| Compound | Symmetry | System | Theory | Remark | Directional harmonic mean hole mass ⟨1/mh*⟩⁻¹ [m_e] |
|---|---|---|---|---|---|
| XeC₂O₄F₂ | C2/m | at 1.5 GPa | SCAN+rVV10 | doubtful | 3.529 |